Simulation summary

InAlP2 (indium aluminum phosphide) in P-4m2, Cr at an interstitial site (Cr_{i}) by DFT-HSE06 -> d_NN(Cr–P) at q = +2 2.39 Å, d_NN(Cr–P) at q = +1 2.45 Å, d_NN(Cr–P) at q = 0 2.54 Å